Computed values

According to r²SCAN, BaZn₂(AsO₄)₂ (R3̄, no. 148) has a total magnetic moment per atom of 0.00 μB per atom. At the r2SCAN+U level, CaCuO₂ (Cmcm, no. 63) shows a total magnetic moment per atom of 0.00 μB per atom.